Compound; System; Method; Remark; Stable defect charge at EF − EV = 0, with EV that of a-In2O3 [e]; Defect charge state with the Fermi level at the conduction band edge of amorphous In2O3 [e]
near-interface O vacancy with 2 N substituted for 2 O beside it, for amorphous HfO2 on amorphous In2O3; a-In2O3 side of interface 1, d = 1.3 Å; r²SCAN; "one site in one model; shallow levels aren't counted; the defect moves or rebonds away from this site; a more oxidized form may be more stable"; 6; 5